With PBEsol, we obtain for the (010) facet of Sn2Si3C4Ge in Imm2, #44 (film thickness 5.1 Å) a density of states within about 0.2 eV of the Fermi level of 0.453 states/eV per atom.
Calculations on Hf3SiN in Cmcm, #63 with HSE06 yield a density of states within about 0.2 eV of the Fermi level of 0.323 states/eV per atom.
Calculations on the (100) facet of Ca2Al3 in Fdd2, #43 (film thickness 7.6 Å) with HSE06 yield a density of states within about 0.2 eV of the Fermi level of 0.512 states/eV per atom.
With BEEF-vdW, we obtain for the (11-20) facet of Pd2Cu7 in P-31m, #162 (film thickness 4.5 Å) (remark: doubtful) a density of states within about 0.2 eV of the Fermi level of 0.286 states/eV per atom.